Computed values

compound	system	theory	remark	transition level above valence band of amorphous In3GaZn2O8 (+1/0) [eV]
O vacancy with 2 neighboring O replaced by 2 N, near the a-HfO₂/a-In₃GaZn₂O₈ interface	0.1 Å into the amorphous HfO2 from interface 1	r²SCAN	one site in one model; one charge is only metastable; the glass itself may hold the carrier; the defect moves or rebonds away from this site; includes a wider rearrangement of the stack; the same calculation in HSE06 missed its lab check	-0.09